Computed values

α-cristobalite SiO2(101) with 4.9 single silanols per nm², reaction O-Sn(NMe2)3* + H2 → O-SnH(NMe2)2* + HNMe2 (co-reactant's ligand exchange; following O-H* + Sn(NMe2)4 → O-Sn(NMe2)3* + HNMe2; the grafted Sn is bonded to one O of the surface), 1.63 nm² cell by HSE06-D3(BJ)//r²SCAN+rVV10 (remark: r2SCAN+rVV10 missed its lab check on barriers) → activation barrier (from the adsorbed state) 0.83 eV, transition-state energy (relative to the separated reactants) 0.71 eV, reverse barrier (from the adsorbed products) 1.31 eV, overall barrier (largest rise from any state to a later one, desorption included) 0.83 eV
adatom-reconstructed clean Ge(111)-2×2, reaction Al(CH3)3(g) → Al(CH3)2* + CH3* (dissociative adsorption; Al(CH3)2 goes to the Ge rest atom and CH3 to the Ge adatom) at an adatom and the nearest rest atom (bare Ge and bare Ge), 1.66 nm² cell by HSE06-D3(BJ)//r²SCAN+rVV10 (remark: r2SCAN+rVV10 missed its lab check on barriers) → activation barrier (from the adsorbed state) 0.31 eV, transition-state energy (relative to the separated reactants) -0.79 eV, reverse barrier 0.69 eV